Simulation summary

DFT-PBEsol gives Ni6CuAgAl4 (#139) a bulk modulus B of 173 GPa. DFT (LDA) predicts that ordered SrIrGe0.5Si0.5 (#99) (remark: doubtful: it relaxed to a cell whose proportions differ from the given one's by over 8%) has a reflectance at 589 nm of 42.78 %, a refractive index at 589 nm of 2.444, an extinction coefficient κ (λ = 589 nm) of 2.286, a refractive index at 193 nm of 1.525 and an extinction coefficient κ (λ = 193 nm) of 1.693.